Simulation summary

Within r2SCAN+U, Zn2Ni11O13 in Immm is found to have an effective mass of electrons of 0.32 m_e.